Computed values

compound, case, functional, remark, net Bader charge of the hafnium atom in the ground state [e], "Q_Bader of Hf (final state, incl. core-hole charge) [e]"
a-HfO2 (6.7 F/nm²), "surface Hf atom (bonded to 6 O, and to F of the adsorbate; 3.7 Å below the adsorbate-free surface's top heavy atom) beside intact adsorbed MoF6, surface concentration Γ = 0.84 nm⁻²", r²SCAN on r²SCAN+rVV10 geometries, "one small patch, and a learned potential made the glass; the surface is metastable, as it has a lower form; a bond of the surface opens", 2.65, 2.81